We ran r²SCAN on YRe2AlC (space group No. 63) and found that its bulk modulus B0 is 190 GPa.
We ran PBEsol on CsCl-type VTc and found that its shear elastic modulus is 135 GPa and its elastic modulus (E) is 348 GPa.
We ran Boltzmann equation in r²SCAN on lithium disilicate (Li2Si2O5) (space group No. 44) (temperature: 300) and found that its directionally averaged lattice thermal conductivity κL at 300 K from the r2SCAN phonon BTE is 34.86 W/(m·K), its r2SCAN phonon thermal conductivity κph in the direction of poorest heat conduction at 300 K is 10.29 W/(m·K), its κL,max/κL,min (r2SCAN, 300 K) is 7.8, its mean relative phonon linewidth at 300 K (r2SCAN) is 0.9 % and its relative coherence contribution to the lattice thermal conductivity at 300 K (BTE, r2SCAN) is 0.84 %.
We ran r²SCAN+U on the (01-12) surface of Ni2Cr2Ge2O9 (space group P-3c1) and found that its ionisation energy is 5.91 eV.
We ran r²SCAN+rVV10 on a (0001)-oriented TiTa2S6 surface (space group No. 162) and found that its specific surface energy is 0.20 J/m^2.
We ran r²SCAN+rVV10 on Ba2CaSb2 (space group I-42d) (no spin) and found that its mean atomic volume is 39.7 A^3/atom.
We ran r²SCAN+rVV10 on vanadium monosulfide (VS) (space group No. 194) (temperature: 300) and found that its 4ph scattering rate Γ_4ph normalised by the total rate for heat-carrying modes at 300 K (BTE with r2SCAN force constants) is 5.0 % and its phonon mean free path at 50% cumulative lattice thermal conductivity at 300 K (BTE, r2SCAN) is 67.8 nm.
We ran r²SCAN on Sc4ZrN5 (space group No. 87) and found that its mass per unit volume is 4.93 g cm⁻³, its E_hull (compound itself excluded from the hull) is -1 meV atom⁻¹, its crystal binding energy relative to isolated atoms is 6.75 eV atom⁻¹ and its Fermi-level density of states is 0.15 per eV per atom.
We ran r²SCAN+rVV10 on silver aluminum diselenide (AgAlSe2) (space group No. 19) (temperature: 300) and found that its lattice thermal conductivity along the c axis at 300 K (BTE, r2SCAN) is 0.33 W/(m·K).
We ran r²SCAN+rVV10 on BaNbO3 (space group No. 166) and found that its bulk modulus B0 is 114 GPa.
We ran HSE06 on CrVO4-type indium(III) phosphate and found that its computed Eg^dir is 4.75 eV.
When Hf7C5Cl4 (space group P-3m1) (wavelength: 555, thickness: 200) is calculated with PBEsol, from the optical spectrum, the ħω_p (Drude) is 2.68 eV.
We ran r²SCAN+rVV10, from the optical spectrum on InSb2O6 (space group P42/mnm) and found that its ħω_p (Drude) is 2.94 eV.
When NaSc2ZrO2N2 (space group No. 166) is calculated with r²SCAN+rVV10, the polarization contrast in reflectance at 633 nm is 34 points.
When Li4C4Bi (space group P3m1) is calculated with r²SCAN, the mass per unit volume is 3.70 g cm⁻³, the crystal binding energy relative to isolated atoms is 4.57 eV atom⁻¹ and the Fermi-level density of states is 0.15 per eV per atom.
We ran r²SCAN+rVV10 on Cd3InAsS3 (space group No. 156) and found that its formation energy from the elements is -0.66 eV atom⁻¹.
When Ba2OS (space group No. 59) is calculated with r²SCAN+rVV10, the net magnetic moment μ is 0.00 μB per atom.
We ran r²SCAN on MAX-phase Ta2GaC and found that its majority-minus-minority spin polarisation of the current is 0.00 %, its minimum plasma energy ħω_p over all directions is 2.81 eV, its maximum directional plasma frequency ωp,max is 5.76 eV, its resistivity scaling figure of merit ρ0 × λ is 13.0 10⁻¹⁶ Ω m², its ρλ figure of merit along the optimum axis is 9.9 10⁻¹⁶ Ω m² and its resistivity–mean free path product along the least favorable axis is 34.1 10⁻¹⁶ Ω m².
When bismuth manganite (BiMnO3) (space group No. 9) is calculated with r²SCAN+U, the largest local moment is 3.48 μB, the saturation magnetisation μ_0M_s is 0.75 T, the magnitude of the spin polarization at the Fermi level is 100 % and the magnetic energy difference ΔE = E_other − EFM (lowest-energy other order) is 56 meV per magnetic atom. In experiments on BiMnO3 (monoclinic perovskite, C2), the ordered moment is 3.2 μB (for Mn, 20 K, neutron powder diffraction). In experiments on BiMnO3 (perovskite), the saturation moment per atom is 0.72 μB.
When MnGe2O6 (space group No. 136) (temperature: 300, grain: 20) is calculated with r²SCAN+U, the relative weight of four-phonon processes in the scattering of heat-conducting phonons at 300 K (r2SCAN+U Boltzmann transport) is 2.6 % and the Λ50 (r2SCAN+U phonon BTE, 300 K) is 91.5 nm.
When the (110) surface of HfIrSn (space group F-43m) is calculated with r²SCAN, the workfunction is 4.19 eV.
We ran PBEsol on Mg2TaN3 (space group No. 36) and found that its bulk modulus B0 is 121 GPa.
We ran HSE06 on RuOs3B4 (space group No. 187) and found that its formation energy from the elements is -0.36 eV atom⁻¹.
When CrMnSi4 (space group No. 21) (double counting: fixed, bands: r2scan, kelvin: 600) is calculated with r²SCAN+DMFT at 600 K with a fixed double counting, paramagnetic, with an assumed rate for phonons, the electrical resistivity at 600 K from dynamical mean-field theory is 402 μΩ·cm.